First-principles data

compound, space group, method, result
MgCoZn12, C2/m, BEEF-vdW, theoretical band gap 0.00 eV
YZrAs, P4/nmm, WC, density of states within about 0.4 eV of the Fermi level 0.812 states/eV per atom